DFT results

According to HSE06 with spin-orbit coupling, lithium hexafluoroaurate (R-3) has a HSE06 direct–fundamental gap difference including SOC of 0.01 eV and a HSE06 band gap reduction due to spin-orbit coupling of -0.01 eV.
According to HSE06 with spin-orbit coupling, thorium(IV) phosphide (I-43d) has a HSE06 direct–fundamental gap difference including SOC of 0.18 eV and a HSE06 band gap reduction due to spin-orbit coupling of 0.12 eV.